## GaCrWO6 in P42nm
r²SCAN+U and HSE06 results
remark: signs depend on the cell's orientation
e15 coefficient: -0.25 C/m²
e31 coefficient: -0.14 C/m²
e33 coefficient: -0.02 C/m²

## CaBi2TiO6 in R3
r2SCAN results
remark: signs depend on the cell's orientation
e11 coefficient: -0.57 C/m²
e14 coefficient: -1.39 C/m²
e15 coefficient: -1.80 C/m²
e22 coefficient: -2.29 C/m²
e31 coefficient: -2.36 C/m²
e33 coefficient: -2.59 C/m²

## RhSnSbO6 in P42nm
r2SCAN results
remark: signs depend on the cell's orientation
e15 coefficient: -0.04 C/m²
e31 coefficient: -0.03 C/m²
e33 coefficient: 0.08 C/m²

## BiSbTeSe2 in R3m
r²SCAN+rVV10 and r²SCAN results
remark: signs depend on the cell's orientation
e15 coefficient: 0.40 C/m²
e22 coefficient: -0.22 C/m²
e31 coefficient: 0.17 C/m²
e33 coefficient: 0.64 C/m²